The (11-20) surface plane of intermetallic MgGa in #187 (4.7 Å film) was studied in HSE12, where its DOS near E_F (about ±0.2 eV) equals 0.310 states/eV per atom.
The (001) surface plane of Ti2ZnO (titanium zinc oxide) in #63 (8.2 Å film) was studied in HSE06, where its DOS near E_F (about ±0.2 eV) equals 0.410 states/eV per atom.
Within GGA-PBEsol, a (001)-oriented film of intermetallic MgZrSn (about 8 Å thick (on the ordered crystal's own axes), with Ge for the outermost Sn) is found to have a DOS near E_F (about ±0.2 eV) of 1.121 states/eV per atom.
The (11-20) surface plane of intermetallic BaSrPt2Ga2 in #164 (8.7 Å film) was studied in HSE06, where its DOS near E_F (about ±0.2 eV) equals 0.494 states/eV per atom.
Within GGA-PBEsol, LaRu2SiAs in #107 is found to have a DOS near E_F (about ±0.2 eV) of 0.449 states/eV per atom, a G_Hill of 84.88 GPa, an E_Hill of 211.9 GPa, an elastic stiffness constant C11 of 269.1 GPa, an elastic stiffness constant C12 of 118.2 GPa and an elastic stiffness constant C13 of 84.07 GPa.
The (110) surface plane of intermetallic V4W3Cr in #123 (10.7 Å film) was studied in WC, where its DOS near E_F (about ±0.2 eV) equals 0.929 states/eV per atom.
Within HSE06, the (11-20) surface plane of TaCrGaC (tantalum chromium gallium carbide) in #164 (7.5 Å film) is found to have a DOS near E_F (about ±0.2 eV) of 0.313 states/eV per atom, a DOS spin polarization near E_F of 21.59 % and a maximum local spin moment of 2.945 μB.
Within rVV10, TaB2 (tantalum boride) in #141 is found to have a DOS near E_F (about ±0.2 eV) of 0.301 states/eV per atom.